Computed values

A surface Al atom (bonded to 5 O, and to S of the adsorbate; level with the adsorbate-free surface's top heavy atom) beside reacted H2S (split into SH (on Al) and H (on O)) on pristine α-Al2O3(1-102) (0.82 nm⁻² coverage) was studied in PBEsol ΔSCF on r2SCAN+rVV10 geometries (remark: its lab check passed, but had no case like this; other products may be lower), where its core-level Al 2p3/2 binding-energy shift (relative to the substrate's own line) equals -0.15 eV.